Simulation summary

We ran r2SCAN on an O atom (bonded to 1 Ga and 2 Zn; 3.95 Å from the defect) at an O vacancy holding two H (charge 0; as two H on metals; the missing O was bonded to 3 Ga; nearest metals Ga at 1.7 Å, Ga at 1.9 Å, Ga at 2.3 Å, Ga at 3.3 Å and Ga at 3.4 Å) in a-Ga-Zn-O (cation ratio Ga:Zn = 5:1) (remark: not checked against measurements; a learned potential made the glass; with the core hole its sign may differ) and found that its initial-state O 1s core-level binding energy shift relative to the O average in the defect-free film is -0.88 eV and its initial-state oxygen 1s core-electron binding energy minus that of the same atom without the defect is 0.02 eV.
We ran r2SCAN on an O atom (bonded to 1 Ga and 2 Zn; to 1 Ga and 3 Zn without the defect; 1.68 Å from the defect) at interstitial H (charge +1; as a hydroxyl; nearest metals Zn at 2.5 Å, Ga at 2.7 Å, In at 2.8 Å, Zn at 3.0 Å and Zn at 3.1 Å) in In-Ga-Zn oxide (amorphous, 1:3:6 metal atomic ratio) (remark: not checked against measurements; a learned potential made the glass; without the cell's charged background, about 0.2 eV higher per unit of positive charge; with the core hole its sign may differ) and found that its initial-state O 1s core-level binding energy shift relative to the O average in the defect-free film is 0.02 eV and its initial-state oxygen 1s core-electron binding energy minus that of the same atom without the defect is -0.25 eV.
When an O atom (bonded to 4 In; 2.98 Å from the defect) at an O vacancy holding two H (charge 0; as two H on metals; the missing O was bonded to 3 In; nearest metals In at 2.2 Å, In at 2.3 Å, In at 2.4 Å, In at 3.2 Å and In at 3.2 Å) in amorphous In2O3 is calculated with r2SCAN (remark: not checked against measurements; a learned potential made the glass; with the core hole its sign may differ), the initial-state O 1s core-level binding energy shift relative to the O average in the defect-free film is 0.04 eV and the initial-state oxygen 1s core-electron binding energy minus that of the same atom without the defect is 0.03 eV.
When an O atom (bonded to 2 In, 1 Ga and 1 Zn; 3.06 Å from the defect) at an O vacancy holding one H (charge +1; as H on metal; the missing O was bonded to 1 In and 3 Zn; nearest metals Zn at 1.9 Å, Zn at 2.3 Å, Zn at 2.5 Å, In at 2.8 Å and Zn at 3.8 Å) in In-Ga-Zn oxide (amorphous, 2:1:2 metal atomic ratio) is calculated with r2SCAN (remark: not checked against measurements; a learned potential made the glass; without the cell's charged background, about 0.2 eV higher per unit of positive charge; with the core hole its sign may differ), the initial-state O 1s core-level binding energy shift relative to the O average in the defect-free film is -0.29 eV and the initial-state oxygen 1s core-electron binding energy minus that of the same atom without the defect is -0.06 eV.